First-principles data

According to r2SCAN-D4//ωB97X-D3(BJ), the gas-phase dissociative ionization e⁻ + BiH2 → BiH⁺ + H + 2 e⁻ (remark: not checked against measurements) has a 0 K thermochemical threshold energy of 10.37 eV.
According to r²SCAN, CdTe (#216) (in shear on (111) along [1-10], other stresses relaxed) has a frequency of the softest non-translational phonon mode in a small supercell under 35% shear strain (negative values denote imaginary modes) of 0.59 THz.
At the B3LYP-D4/C-PCM level, hydrolysis of the Y–O bond in the Y2O3 cluster model YCl2(H2O)-OY(OH)2(H2O) by H2O in aqueous solution (3 further explicit waters, in pure water, hydrolysis) (remark: this method missed its lab check; the metal has fewer neighbors than in many solids, so may react far more easily than its film; the metal may hold too few waters; ωB97M-V's barriers on metals are below measured ones; forms with a further bridge, which can be much lower, were left out) shows a free-energy increase ΔG at 25 °C between the two states identified by ωB97M-V as setting the barrier of 40.6 kJ mol⁻¹.
At the CCSD(T)//ωB97X-D3(BJ) level, gaseous TeCl(NCO) (name: chloro(isocyanato)tellurium) (remark: not checked against measurements) shows a vertical ionization energy of 8.78 eV, an adiabatic ionization energy (AIE) of 8.68 eV, an EA_vert of 0.85 eV, an AEA of 2.63 eV and a vertical detachment energy (VDE) of the anion of 3.89 eV.
At the B2GP-PLYP-D3(BJ)//ωB97X-D3(BJ) level, the gas-phase dissociative electron attachment e⁻ + Ru(allyl)Cl(CO) → RuCl(CO) + allyl⁻ (remark: not checked against measurements; a ground state's spin is unsure) shows a 0 K thermochemical threshold energy of 3.21 eV.
According to r²SCAN, Ge migration by the interstitial mechanism in 4H-SiC (P63mc) (path: the lowest for long-range travel within one plane, charge 0) (remark: a rival form or path lies close; not checked against measurements) has a minimum eigenvalue of ΔPij = Pij(saddle) − ⟨Pij(ground state)⟩, averaged over orientations, P being the elastic dipole tensor (positive for expansion) of -21.0 eV, a middle principal value of the elastic dipole difference between the transition state and the orientational average of the ground state, positive for expansion of -0.8 eV and a maximum eigenvalue of the elastic dipole difference P_saddle − ⟨Pgs⟩, with ⟨ ⟩ the average over orientations (positive = expansive) of 5.7 eV.
According to rev-vdW-DF2//r2SCAN+rVV10, the reaction Mo(CO)6 → MoC6O6* (in which its C bonds to the surface's O) on hydroxylated m-ZrO2(-111), bridging OH coverage 4.5 nm⁻² (1.33 nm² cell) (remark: r2SCAN+rVV10 missed its lab check on barriers) has an activation energy from the adsorbed state of 0.87 eV and an energy of the transition state with respect to the separated reactants of 0.37 eV.
At the r²SCAN level, B on Al's site next to interstitial H in wurtzite AlN (P63mc) (charge +1, Cs symmetry, local vibrational mode: the highest of 3, mainly a stretch of N-H) shows a H→D isotope shift of the defect's harmonic vibrational frequency of -960.5 1/cm, a harmonic frequency ratio r = ω(H)/ω(D) for deuterium substitution of the defect's hydrogen of 1.374 and a harmonic wavenumber shift Δν for ¹⁵N-for-¹⁴N substitution at one nitrogen atom 1.01 Å from the defect's hydrogen of -6.7 1/cm.
According to r2SCAN+rVV10, Sc-substituted rutile TiO2 with interstitial lithium (8-f.u. supercell, 1 Sc_Ti, 1 Li_i) (lowest arrangement found, stress-free, space group P1, the ideal rutile cell's axes a ≤ b) (remark: not checked against measurements; functionals disagree on whether it's polar; the cell is polar, so this may be a frozen ferroelectric's response; undoped rutile TiO2 comes out much too soft; includes local shifts around the defects) has a P_ion (formal charges) of 4.0 μC cm⁻².
At the scalar-relativistic PBE0 level, an isolated pair of neutral Tl and Bi atoms (lowest electronic state found, relative to the separate atoms) (remark: not checked against measurements; lacks spin-orbit coupling, which matters here) shows an interaction energy at a separation of 1.2 Å of 181.7 eV, an interaction energy at a separation of 1.3 Å of 117.6 eV, an interaction energy at a separation of 1.4 Å of 76.59 eV, an interaction energy at a separation of 1.5 Å of 50.00 eV, an interaction energy at a separation of 1.6 Å of 32.62 eV and an interaction energy at a separation of 1.8 Å of 13.58 eV.
At the harmonic transition-state theory on r2SCAN+rVV10//rev-vdW-DF2 level, the reaction Rh(acac)(cod)* → Rh(CH3C(O)CHC(CH2)O)(cod)* + H* on Rh(111) precovered with 10.2 Si per nm² (1.57 nm² cell, acac: acetylacetonate, cod: 1,5-cyclooctadiene) (remark: the same calculation in rev-vdW-DF2 missed its lab check on clean surfaces' barriers; a bond is so stretched that an adsorbate may be little more than its pieces; an adsorbed state may be short-lived; the barrier may be far too high, as the path may not begin at the reactant's lowest pose; only an estimate, as no saddle converged; the slab's lower magnetic state isn't used; may be too fast, as any rise to the separated fragments isn't counted) shows a log10 of the forward rate constant in s⁻¹ at 200 °C of 0.3, a log10 of the forward rate constant in s⁻¹ at 300 °C of 2.4 and a log10 of the forward rate constant in s⁻¹ at 400 °C of 3.8.
At the HSE06 level, polar orthorhombic (Pca21) ZrO2 with Lu on 3.12% of the cation sites and Nb on 3.12% of the cation sites (stress-free, one quasi-random Zr30LuNbO64 cell, single domain, axis 1 the long one and 3 along the polarization as counted from fluorite) (remark: not checked against measurements) shows an elastic constant C44 of 88 GPa, an elastic constant C55 of 80 GPa and an elastic constant C66 of 120 GPa.
At the DD-r2SCAN level, a nitrogen dopant on an oxygen site (NO) in monoclinic Ga2O3 (on the O site with 3 Ga neighbours at a mean 1.91 Å, net spin 0 μB at charge +3 and 1 μB at charge +2, in a metastable form at charge +3) (remark: one charge is never the lowest (negative U); a lower electronic state was found; such values missed their lab check) shows a classical (Franck-Condon) emission energy for radiative electron capture at charge +3 of 2.73 eV.
At the HSE06 on r2SCAN geometries level, a Zn atom (bonded to 4 O; 3.34 Å from the defect) at an O vacancy holding one H (charge -1; as H on metal; the missing O was bonded to 1 In, 1 Ga and 2 Zn; nearest metals Zn at 1.9 Å, Ga at 1.9 Å, In at 2.2 Å, Zn at 2.3 Å and Zn at 3.4 Å) in amorphous 5:1:6 indium-gallium-zinc oxide (remark: such values missed their lab check; a learned potential made the glass; it may ionize in a larger cell; metals trap two of the electrons, and in HSE06 such forms are almost never as stable as charge +1) shows a ⁶⁷Zn NQCC (C_Q) of 36.7 MHz.
According to r2SCAN+rVV10, the tetragonal (P42/nmc) phase of ZrO2 doped with Ba on 3.12% of cation sites, with 1.56% of the O sites vacant for charge compensation (clamped to the polar phase's (111) plane at +2% biaxial strain, in its own lowest orientation, one quasi-random Zr31BaO63 cell) (remark: the tetragonal cell is distorted, and is tetragonal only on average) has a Bader charge of Ba (average) of 1.54 e, a Bader charge of Zr (average) of 2.69 e and a Bader charge of O (average) of -1.35 e.
According to harmonic transition-state theory on optB88-vdW//rev-vdW-DF2, the surface reaction SiIOC(CH3)(CHC(CH3)(O))(ads) → acac(ads) + SiI(ads) on NiSi2(111) with Si termination (acac: acetylacetonate) (remark: the same calculation in rev-vdW-DF2 missed its lab check on barriers) has a log10 of the forward rate constant in s⁻¹ at 200 °C of 1.5, a log10 of the forward rate constant in s⁻¹ at 300 °C of 3.7, a log10 of the forward rate constant in s⁻¹ at 400 °C of 5.3 and a log10 of the reverse rate constant in s⁻¹ at 300 °C, per site at unit coverages of 6.9.
At the ωB97M-V//r2SCAN+rVV10 level, Ta(NMe2)5 adsorbed on Si(100)-(2×1), with one F on each dimer atom (coverage 0.85 per nm², reacted: split into TaC8H24N4F (with F from the surface, unbound) and C2H6N (on Si), 1 Ta-N bond opened) (remark: not checked against measurements; other products may be lower) shows a reactive adsorption energy from the gas (negative if exothermic) of -1.71 eV.
According to r2SCAN-D4//ωB97X-D3(BJ), gaseous WO2⁻ (doublet, anion of: tungsten dioxide) has an Eel(quartet) − Eel(doublet) of 0.18 eV.
At the CCSD(T)//ωB97X-D3(BJ) level, the reaction SbHBr(g) + e⁻ → SbBr⁻(g) + H(g) (remark: not checked against measurements) shows a 0 K thermochemical threshold energy of 0.88 eV.
At the r2SCAN molecular dynamics level, a recoiling Ge atom in Ge (Fd-3m) (bonded to 4 Ge, 144-atom cell at 0 K, kicked along [-0.04 -0.73 1], 35° from pointing at a bonded neighbour, on a line that passes 0.6 Å from the Ge atom 4.0 Å ahead) (remark: not checked against measurements; from the kinematics of one head-on collision with a free atom) shows a minimum incident H ion energy to transfer the threshold displacement energy (any surviving defect) of 909 eV, a minimum incident He ion energy to transfer the threshold displacement energy (any surviving defect) of 248 eV, a minimum incident B ion energy to transfer the threshold displacement energy (any surviving defect) of 109 eV, a minimum incident F ion energy to transfer the threshold displacement energy (any surviving defect) of 74.7 eV, a minimum incident Ar ion energy to transfer the threshold displacement energy (any surviving defect) of 53.6 eV and a minimum incident As ion energy to transfer the threshold displacement energy (any surviving defect) of 49.1 eV.
At the PBE0-D3(BJ) level, the gas-phase reaction As(NEt2)3 → AsH(NEt2)2 + EtN=CHMe (remark: not checked against measurements) shows a heat of reaction at 298 K (ΔH, negative if exothermic) of 81.8 kJ mol⁻¹ and a reaction entropy change at 298 K, 1 bar of 205 J/(mol K).
At the RPBE level, Al-substituting P at the [001] symmetric tilt Σ5 (310) grain boundary in CsCl-type RhAl (one solute atom per 0.84 nm²) (remark: not checked against measurements; the solute relaxes over 1 Å off that site) shows a segregation energy at the most stable site, relative to a substitutional site in bulk RhAl (negative = favorable segregation) of -1.48 eV.
According to r2SCAN on r2SCAN+rVV10 geometries, a surface Ti atom (bonded to 5 N, and to F of the adsorbate; 0.1 Å above the adsorbate-free surface's top heavy atom) beside adsorbed atomic F on bare TiN(100) (coverage 0.86 per nm²) has a ground-state Bader charge of Ti of 2.04 e and a Q_Bader of Ti (final state, incl. core-hole charge) of 1.68 e.
At the HSE06 ΔSCF on r2SCAN geometries level, a Zn atom (neighbours O at 1.94, 2.00 and 2.09 Å; H at 1.54 Å; nearest metal Ga at 3.03 Å; 1.54 Å from the defect) at interstitial H (charge -1; as H on metal; nearest metals Zn at 1.5 Å, Ga at 2.1 Å, In at 2.6 Å, In at 3.2 Å and Ga at 3.5 Å) in amorphous 2:1:1 indium-gallium-zinc oxide (remark: not checked against measurements; a learned potential made the glass; usually not the lowest form at this charge; without the cell's charged background, about 0.2 eV higher per unit of positive charge) shows a Zn 2p core-level shift (CLS) from the mean Zn binding energy in the pristine film of 0.01 eV.
At the r2SCAN+rVV10 on r2SCAN geometries level, an Zn atom dissolved interstitially in amorphous Si4O5N2 (charge 0, mean over cells' lowest sites) (remark: not checked against measurements; a learned potential made the glass) shows a dissolution energy relative to bulk Zn of 0.53 eV and an E_sol (ref. free Zn atom) of -1.16 eV.
According to LDA, Sr-doped antipolar orthorhombic Pbca ZrO2 with 3.12% Sr on the cation sites and 1.56% charge-compensating O vacancies on the O sites (clamped to the polar phase's (111) plane at -3% biaxial strain, in its own lowest orientation, one quasi-random Zr31SrO63 cell) (remark: not checked against measurements) has a smallest pseudocubic lattice constant of 4.951 angstrom, an intermediate pseudocubic lattice constant of 5.011 angstrom and a longest pseudocubic lattice constant of 5.159 angstrom.
According to r²SCAN, an O atom (bonded to 2 In and 1 Zn; 3.04 Å from the defect) at an O vacancy (charge 0; the missing O was bonded to 1 In, 1 Ga and 2 Zn; nearest metals Zn at 1.6 Å, Ga at 1.8 Å, Zn at 1.8 Å, In at 2.9 Å and Zn at 3.4 Å) in amorphous 2:1:2 indium-gallium-zinc oxide (remark: such values missed their lab check; a learned potential made the glass) has a nuclear quadrupole coupling constant C_Q of ¹⁷O of 4.13 MHz and an EFG tensor asymmetry of 0.60.
At the ωB97M-V//ωB97X-D3(BJ) level, the gas-phase ion-pair formation e⁻ + SnMe3(NCO) → SnMe2(NCO)⁺ + CH3⁻ + e⁻ (remark: not checked against measurements) shows a 0 K thermochemical threshold energy of 9.87 eV.
At the B2GP-PLYP-D3(BJ)//ωB97X-D3(BJ) level, the gas-phase dissociative electron attachment e⁻ + GeHF → GeH + F⁻ (remark: not checked against measurements) shows a 0 K thermochemical threshold energy of 1.91 eV.
At the r2SCAN+rVV10 level, the reaction Ru(tmm)(CO)3 → Ru(tmm)(CO)2* + CO (Ru(tmm)(CO)3 = tricarbonyl(trimethylenemethane)ruthenium) at a full inhibitor layer of acetic acid (bound by AcOH + OH* → C2H3O2* + H2O; 0.7 per nm²) on methylated amorphous SiO2 with 2.8 Si-CH3/nm² and 1.4 OH/nm² (model of SiOCH) (1.45 nm² cell) (remark: not checked against measurements; an unconfirmed saddle; one patch of a glass that a learned potential made; the slab may have a lower form) shows an energy of the transition state with respect to the separated reactants of 1.22 eV, an activation energy from the adsorbed state of 1.74 eV and a ΔE‡ shift of the TS level by the inhibitor (inhibited − uninhibited, best site on each) of 0.02 eV.
At the HSE06+rVV10 on r2SCAN+rVV10 geometries level, one Sn atom on free-standing 1L 1H-MoS2 with a 21.8°-misoriented 5-7 tilt boundary with S-S bonds (remark: the same calculation in r2SCAN+rVV10 missed its lab check) shows a binding energy at the global-minimum site with respect to the free atom, positive if bound of 2.82 eV and an energy at the global minimum site vs. adatom on the pristine sheet of -1.66 eV.
At the LAK on r2SCAN geometries level, an O vacancy (charge +1; the missing O was bonded to 2 In and 1 Zn; nearest metals Zn at 1.9 Å, In at 2.2 Å, In at 2.5 Å, Zn at 2.8 Å and Zn at 3.1 Å) in a-InGaZnO4 (cooling rate 270 K/ps) (remark: not checked against measurements; a learned potential made the glass; this form is never the stable one in HSE06) shows an rms width of the whole ESR spectrum from In, Ga and H hyperfine coupling of 302.8 mT, a standard deviation of the full EPR spectrum due to In, Ga and H hyperfine splittings excluding the largest-contributing nucleus of 5.4 mT and a participation ratio (PR) of the spin density as a fraction of a roughly 170-atom cell of 0.048.